Calculated properties

## Cs$_{2}$NaScF$_{6}$ [Fm$\bar{3}$m, cubic], (110) slab, 12.1 Å film
rSCAN results
electron affinity: 1.3 eV

## Cd$_{2}$SSe [R$\bar{3}$m, rhombohedral], (11$\bar{2}$0) slab, 7.9 Å film
PBEsol results
calculated band gap: 0.2 eV

## TiSnSe4 [Imma], (110) surface, 7.8 Å film
PBEsol results
surface energy: 0.3 J/m2

## Cu3Ti-type Cu$_{3}$Sn, (100) slab, 4.2 Å film
LDA results
work function: 4.8 eV

## BaCa$_{3}$Bi$_{4}$S$_{8}$F$_{4}$, 2D sheet
PBE results
remark: doubtful
ionization potential: 5.2 eV

## Ta2AsP [Imm2]
PBEsol results
remark: without LO-TO splitting
highest zone-center phonon: 386 cm-1

## MoReS2Te2 [Imm2], (110) surface, 15.3 Å film
rev-vdW-DF2 results
work function: 4.7 eV

## wurtzite SiGe, (10$\bar{1}$0) slab, 6.8 Å film, hydrogen-capped
HSE06@PBE results
calculated smallest direct gap: 1.736 eV

## NiO [Fm$\bar{3}$m, cubic], (001) slab, 8.4 Å film
vdW-DF-cx results
remark: not the ground state
density of states within about 0.2 eV of the Fermi level: 0.814 states/eV per atom
spin polarisation near the Fermi level: -10.51 %
largest spin moment on one atom: 1.323 μB

## Nb$_{2}$CIn MAX phase
r2SCAN results
density of states within about 0.4 eV of the Fermi level: 0.428 states/eV per atom

## Mg$_{4}$ZnO$_{5}$ [R$\bar{3}$m, rhombohedral], Cl$_{O}$ (site 3 of 3), 1 in 20
PBE+D3 results
remark: doubtful
net spin moment of the cell: 0.123 μB
largest spin moment on one atom: 0.020 μB

## GaB3P4 [P-43m]
PBEsol results
formation energy: -0.2 eV/atom

## SnGeSi$_{2}$O$_{8}$ [P1, triclinic]
SevenNet-0+D3(BJ) (machine-learned potential) results
volume: 15 Å³/atom

## BaSeS [Cc, monoclinic], (010) slab, 7.4 Å film
PBE0@PBE results
electron affinity: 2.1 eV

## Sc$_{2}$InN$_{3}$ [Immm, orthorhombic]
SevenNet-0 (machine-learned potential) results
volume: 12 Å³/atom

## Al$_{6}$As$_{3}$SbP$_{2}$ [Cm, monoclinic]
PBE results
remark: doubtful: it includes the strain energy of another functional's geometry
energy of mixing from Al2AsSb and Al2AsP in the R3m structure: 1.718 meV/atom

## Ge$_{2}$PBr, Se$_{Br}$ in a sheet, 1 in 8
PBE results
remark: doubtful
work function: 5.3 eV

## InGaPAs [Pmn21]
SCAN results
calculated band gap: 0.5 eV

## BaIn$_{2}$SiGe [I4mm, tetragonal]
PBEsol results
remark: doubtful
density of states within about 0.2 eV of the Fermi level: 0.385 states/eV per atom

## FeB$_{4}$ [Pnnm, orthorhombic], (010) slab, 10.5 Å film
r2SCAN results
remark: doubtful: it includes the strain energy of another functional's geometry
surface energy: 3.7 J/m2

## In$_{6}$Se$_{5}$S [Cm, monoclinic]
PBE+D3(BJ) results
lattice constant a: 16.70 Å
lattice constant b: 4.013 Å
lattice constant c: 12.42 Å

## cuprite-type Ag$_{2}$O, (111) slab, 5.4 Å film
r2SCAN results
ionization potential: 5.4 eV

## SnSi [Cmc2$_{1}$, orthorhombic]
GFN1-xTB (tight binding) results
highest zone-centre vibration of the computed cell: 361.7 cm⁻¹
energy of mixing from Si and Sn in the P63/mmc structure: 220.7 meV/atom

## ZrSiO [P4/nmm, tetragonal], V$_{Si}$[0], 24-atom cell, from the pure elements
PBE results
remark: doubtful: it includes the strain energy of another functional's geometry
formation energy: 0.9 eV